DFT results

Q: What does r²SCAN+rVV10 give for Ca$_4$Sb$_2$Te (space group I$\bar{4}$2d, #122) (at T = 300 K)?
A: The frequency below which heat is carried in 100 nm grains (50%) is 48 cm-1 and the frequency below which heat is carried in 100 nm grains (90%) is 138 cm-1.